Relaxed structures from a DFT study of the aqueous cleavage of the Si-O bond of SiH(GeH3)2-OH (a cluster model of SiGe) by acid hydrolysis with H3O⁺; 3 further explicit waters

They can include metastable forms and fragments. Learned potentials proposed many of the starting structures.

The reactants' complex (2 Ge, 17 H, 5 O and 1 Si atoms, charge +1, singlet), relaxed in B3LYP-D4 in a continuum of water:
25
pbc="F F F"
Ge 2.314 1.997 -1.215
Si 0.336 0.747 -1.703
Ge -1.65 1.718 -0.779
O 0.553 -0.796 -1.064
O 0.758 1.118 2.525
O 1.128 -1.184 1.441
O -0.952 -2.604 1.834
O -1.712 -2.248 -0.807
H 2.223 3.379 -1.892
H 3.566 1.27 -1.748
H 2.483 2.209 0.302
H 0.17 0.632 -3.178
H -2.833 0.73 -0.892
H -2.027 3.018 -1.519
H -1.47 2.061 0.716
H -0.251 -1.382 -1.069
H -0.008 1.516 2.078
H 1.504 1.696 2.291
H 1.015 -1.011 0.447
H 0.323 -1.786 1.685
H 0.993 -0.277 1.901
H -0.784 -3.538 2.037
H -1.322 -2.591 0.919
H -2.476 -1.659 -0.933
H -1.88 -3.014 -1.38

The products' complex (2 Ge, 17 H, 5 O and 1 Si atoms, charge +1, singlet), relaxed in B3LYP-D4 in a continuum of water:
25
pbc="F F F"
Ge -0.41 -1.401 2.035
Si 0.008 -1.872 -0.277
Ge 2.322 -2.193 -0.777
O 0.637 1.745 -1.138
O -0.527 -0.579 -1.214
O -1.495 2.937 -0.411
O -2.857 0.524 -0.404
O 2.201 1.593 0.897
H 0.496 -0.264 2.555
H -0.156 -2.646 2.91
H -1.877 -0.955 2.234
H -0.759 -3.089 -0.663
H 2.831 -3.455 -0.053
H 2.533 -2.378 -2.294
H 3.171 -0.993 -0.313
H 1.275 1.709 -0.334
H -1.436 -0.236 -0.999
H 0.265 0.806 -1.242
H -0.184 2.311 -0.864
H -2.109 2.164 -0.407
H -1.863 3.562 -1.056
H -3.669 0.405 -0.922
H -3.065 0.185 0.483
H 1.716 1.101 1.582
H 2.952 1.019 0.671

An intermediate (2 Ge, 17 H, 5 O and 1 Si atoms, charge +1, singlet), relaxed in B3LYP-D4 in a continuum of water:
25
pbc="F F F"
Ge 1.186 0.972 1.02
Si 0.184 -0.787 -0.258
Ge -2.192 -1.045 -0.26
O 0.245 0.074 -1.928
O 2.634 0.462 -2.885
O -0.846 -0.808 3.675
O -1.092 2.306 -2.005
O 0.142 -1.999 1.514
H 1.715 2.096 0.103
H 0.149 1.59 1.983
H 2.356 0.439 1.873
H 1.053 -1.872 -0.751
H -2.859 -0.026 -1.207
H -2.753 -0.837 1.159
H -2.575 -2.465 -0.727
H -0.261 0.951 -1.992
H 3.075 -0.366 -3.135
H 3.207 0.856 -2.206
H 1.171 0.221 -2.315
H 1.004 -2.371 1.762
H -1.791 -1.001 3.786
H -0.726 2.938 -1.365
H -1.985 2.107 -1.676
H -0.81 0.145 3.49
H -0.232 -1.579 2.345
